| formula | symmetry | system | functional | remark | result |
|---|---|---|---|---|---|
| YCsTe2 | R3m, rhombohedral | - | vdW-DF-C09 | - | computed energy band gap 1.39 eV |
| Li6NBr3 | P-3m1, trigonal | - | DFT (r2SCAN) | - | ΔH_f -1.31 eV atom⁻¹ |
| InAgSTe | I212121, orthorhombic | - | hybrid DFT (HSE06) | - | computed energy band gap 1.16 eV |
| NbAlBa2O6 | Fm-3m, cubic | - | vdW-DF3-opt1 | - | bulk modulus 172 GPa |
| PtGe | C2/m, monoclinic | at 2 gigapascals | hybrid DFT (HSE06) | - | average DOS within approximately ±0.2 eV of the Fermi level 0.315 states/eV per atom |
| InZnY10 | I4/mmm, tetragonal | - | HISS | - | computed energy band gap 0.00 eV |
| TaZrTiSe6 | P3m1, trigonal | - | rVV10 | - | V/N 23.7 A^3/atom |
| Heusler SnPd2Hf | Fm-3m, cubic | - | DFT (PBEsol) | - | V/N 17.3 A^3/atom |
| Ga2Au2Ba | I4/mmm, tetragonal | ε = +2.25% along [001], all other strain components zero | HSE12 | - | lowest zone-center optical phonon frequency (negative if imaginary) 53.50 cm-1 |
| rock-salt MgSe | Fm-3m | -3% uniaxial strain along [111], other dimensions held | hybrid DFT (HSE06) | without LO-TO splitting | highest phonon wavenumber at q = 0 (without LO–TO splitting) 201 cm-1 |
| ordered CdS0.5Se0.5 | P3m1, trigonal | - | DFT (r2SCAN) | - | density ρ 5.133 g/cc; mean nearest-neighbour distance 2.577 Å; unit-cell parameter a 4.253 Å; unit cell dimension c 6.936 Å; shortest distance between cadmium and a neighbouring atom 2.550 Å |
| NiMoW2 | P4/mmm, tetragonal | - | DFT (PBEsol) | - | ΔH_f 0.14 eV atom⁻¹ |